First-principles data

r²SCAN+rVV10 run on Ga2MgGeN4 in Pmn21, (210) face finished: depth of the valence band maximum below the vacuum level in semilocal DFT = 5.97 eV, χ (semilocal DFT) = 3.19 eV
DFT-PBEsol run on 413 MAX phase Ti4AlN3 finished: mass per unit volume = 4.89 g/cm³, energy above the convex hull of competing phases = -22 meV atom⁻¹, N(EF) = 0.15 per eV per atom [lab value: density = 4.77 g/cm³ (hexagonal, calculated from lattice parameters)]
the study of doping limits (r²SCAN, against HSE06's band edges) run on ZnLiPS4 in I-4 finished: n-type doping limit below the conduction band minimum = 2.07 eV, EF − EV at the p-type doping limit = 0.95 eV, larger of the doping-limit offsets EC − E_lim(n) and E_lim(p) − EV = 2.07 eV
DFT-PBEsol run on Ni3Ta4 in P6/mmm finished: calculated band gap Eg = 0.00 eV